First-principles data

NiO (Fm-3m), start: r²SCAN / DFT (r²SCAN) / band gap of the r2SCAN run from which G0W0 starts 2.32 eV
chalcopyrite silver gallium sulfide / derived from DFT (r²SCAN) / band gap of the r2SCAN run from which G0W0 starts 1.61 eV
CaVO2 (R-3m), start: r²SCAN / DFT (r²SCAN) / band gap of the r2SCAN run from which G0W0 starts 2.01 eV
InSiSe3 (P-31m) / derived from DFT (r²SCAN) / band gap of the r2SCAN run from which G0W0 starts 1.55 eV
AgCuAl2Se4 (I-42m) / derived from DFT (r²SCAN) / band gap of the r2SCAN run from which G0W0 starts 1.10 eV
AgCuAl2S4 (I-42m) / derived from DFT (r²SCAN) / band gap of the r2SCAN run from which G0W0 starts 1.82 eV
RbTlGeS3 (C2/m) / derived from DFT (r²SCAN) / band gap of the r2SCAN run from which G0W0 starts 2.07 eV
CuZn2AlSe4 (Cm) / derived from DFT (r²SCAN) / band gap of the r2SCAN run from which G0W0 starts 0.97 eV
Li2Cd3O4 (R-3m) / derived from DFT (r²SCAN) / band gap of the r2SCAN run from which G0W0 starts 1.11 eV
CaIn2Cl4 (Pbam) / derived from DFT (r²SCAN) / band gap of the r2SCAN run from which G0W0 starts 2.58 eV
calcite-type vanadium borate, start: r²SCAN / DFT (r²SCAN) / band gap of the r2SCAN run from which G0W0 starts 0.40 eV
AgCuGa2O4 (P-6m2) / derived from DFT (r²SCAN) / band gap of the r2SCAN run from which G0W0 starts 0.59 eV
Pb3O4 (red lead) (Pbam) / derived from DFT (r²SCAN) / band gap of the r2SCAN run from which G0W0 starts 1.35 eV
PbTi2O6 (C2/m) / derived from DFT (r²SCAN) / band gap of the r2SCAN run from which G0W0 starts 1.53 eV
ordered GaAs0.875P0.125 (F-43m) / derived from DFT (r²SCAN) / band gap of the r2SCAN run from which G0W0 starts 1.04 eV
MgFeGaO4 (Imma), start: r²SCAN / DFT (r²SCAN) / band gap of the r2SCAN run from which G0W0 starts 1.11 eV